DFT results

SnHgCa (space group P6_3mc), (10-10) facet, 8.3 Å film | HSE06 | work function 3.97 eV
Fe6ScGe4 (space group R-3m), (0001) facet, 19.6 Å film | vdW-DF2 (remark: not the ground state) | work function 5.13 eV
Co5Ta4 (space group I4/mmm), (1 0 0) facet, 16.0 Å film | MVS | work function 3.84 eV
Fe2NbTi3 (space group P4/mmm), (1 1 0) facet, 4.1 Å film | HSE06 | work function 4.04 eV